DFT results

At the rev-vdW-DF2 level, Al(iPr-amd) adsorbed on Al/Cu-terminated θ-CuAl2(101) (iPr-amd: N,N'-diisopropylacetamidinate) shows a total net Bader charge summed over the adsorbate atoms of 0.54 e, an adsorption-induced work function change at a coverage of one adsorbate per 1.88 nm² of -0.83 eV and a highest adsorbate normal-mode frequency (harmonic approximation) of 3095 cm^-1.
According to r2SCAN+rVV10, Ru(acac)3 adsorbed on amorphous HfO2 with 6.7 OH per nm² (coverage 0.42 per nm², intact) (remark: partly dissociated, with a bond stretched by over 18%; one small patch, and a learned potential made the glass) has a q_ads (Bader, net) of -0.11 e, an E_vac(after adsorption) − E_vac(before adsorption) of -0.55 eV and a size of the Hirshfeld-partitioned spin moment on the adsorbed species of 0.98 μB.
At the r2SCAN+rVV10 level, SiH2Cl2 on NH2/H-terminated GaN(10-10), one NH2 per top Ga and one H per top N (coverage 1.01 per nm², intact) shows a q_ads (Bader, net) of -0.02 e and an E_vac(after adsorption) − E_vac(before adsorption) of 1.40 eV.
At the rev-vdW-DF2 level, Mo(PF3)6 on the Si-terminated tetragonal MoSi2(112) surface at an initial I coverage of 3.6 atoms/nm² (1.65 nm² cell) shows a total net Bader charge summed over the adsorbate atoms of -0.11 e, a Δφ on adsorption of -0.06 eV and a highest adsorbate normal-mode frequency (harmonic approximation) of 912 cm^-1.
At the rev-vdW-DF2 level, I(ads) on NbSi2(10-12) (Si termination, CH3O precoverage 7.8 nm⁻²) (1.53 nm² cell) (remark: the surface itself rearranges) shows a total net Bader charge summed over the adsorbate atoms of -0.45 e, a Δφ on adsorption of 0.29 eV and a highest adsorbate normal-mode frequency (harmonic approximation) of 98 cm^-1.
At the r2SCAN+rVV10 level, WOCl4 adsorbed on a bare CoSi2(111) slab with a Si-Co-Si surface trilayer (coverage 0.91 per nm², intact) (remark: partly dissociated, with a bond stretched by over 18%; at best metastable, as a reacted form is lower in r2SCAN+rVV10) shows a q_ads (Bader, net) of -1.85 e and a ΔΦ of 0.07 eV.
According to rev-vdW-DF2, COOH adsorbed on Mo(321) precovered with 3.0 (CH3)3CN per nm² (1.67 nm² cell) (remark: the layer rearranges into a lower form than its reference; the search may have missed a lower arrangement of the layer) has a total net Bader charge summed over the adsorbate atoms of -1.18 e, a Δφ on adsorption of -0.04 eV and a highest adsorbate normal-mode frequency (harmonic approximation) of 3506 cm^-1.
At the rev-vdW-DF2 level, SiH4 adsorbed on Si-terminated PtSi(011) (axes b < a < c) precovered with 3.8 CH3 per nm² (1.58 nm² cell) shows a total net Bader charge summed over the adsorbate atoms of -0.03 e, a Δφ on adsorption of 0.06 eV and a highest adsorbate normal-mode frequency (harmonic approximation) of 2174 cm^-1.
At the rev-vdW-DF2 level, N2O coadsorbed with acac on Rh(111) (acac preadsorbed at 1.9 nm⁻²) (1.57 nm² cell, acac: acetylacetonate) shows a total net Bader charge summed over the adsorbate atoms of -0.66 e, a Δφ on adsorption of 0.20 eV and a highest adsorbate normal-mode frequency (harmonic approximation) of 1532 cm^-1.